Task: estimate the r²SCAN+rVV10 result for the reaction PhCOOH → C7H5O2* + H* (by O-H scission, opening one of the surface's Si-O bonds; PhCOOH = benzoic acid) on amorphous SiO2 with 4.1 OH per nm² (1.45 nm² cell) (remark: one patch of a glass that a learned potential made; the slab has a lower form).
Answer: H–O bond length of the newly formed bond in the product 0.98 Å and O–Si bond length of the newly formed bond in the product 1.67 Å